DFT results

crystal & symmetry & case & theory & remark & result \\
\hline
hexagonal boron nitride & P63/mmc, No. 194 & layered hexagonal phase, uniaxial tensile stress along [2-1-10], transverse stresses relaxed & r2SCAN+rVV10 & not checked against measurements; approximate; only a few wavevectors were tested & ideal strength (true stress, limited by elastic instability) 108.9 GPa; critical engineering tensile strain εc for the first lattice instability 22.8 % \\
cubic trimolybdenum silicide & Pm-3n, No. 223 & Cr3Si-type, uniaxial tension along [100], other stress components relaxed & DFT (r2SCAN) & not checked against measurements; approximate; only a few wavevectors were tested & σ_true at first loss of stability (by phonon softening) 37.2 GPa; critical engineering tensile strain εc for the first lattice instability 17.9 % \\